Computed values

1. Ga6Al2N3As5 (P1), C substituting for N (site 2 of 3), 1 in 6: r²SCAN+D3(BJ) substitution energy E_sub 1.96 eV
2. MoSi2-type AlAu2, lead-on-aluminum substitution, 1 in 9: OFR2 (remark: doubtful: it includes the strain energy of another functional's geometry) substitution energy E_sub 2.05 eV